Formula; Symmetry; Method; Cell volume per atom [Å^3/atom]
Al6 C9 Sb2 Tl1 Zr6; P-3m1, #164; r2SCAN+rVV10; 14.6
Ga1 Ni2 Si1; P-6m2, #187; r²SCAN; 13.2
Ag7 Al7 F32 Mo1 Rb1; P1, #1; r²SCAN; 12.4
CuAu2Al2; P-3m1; LDA; 15.7
In1 La1 N2; Pmc21, #26; HSE; 18.4
Ac3 B1 O6; Cmc21, #36; r²SCAN; 16.7
Ag1 Ba32 F16 O48 Y15; Cm, #8; r²SCAN; 18.6
Al1 Ba1 Si1; P63/mmc, #194; r²SCAN; 27.8
BiO; C2/m; r2SCAN+rVV10; 22.9
H1 Na2 P3; P-1, #2; r²SCAN; 20.3
Bi2 Ca7 I6 Te1; P-31m, #162; HSE; 38.7
Ga3 Mo1 Te5; P312, #149; r2SCAN+rVV10; 29.7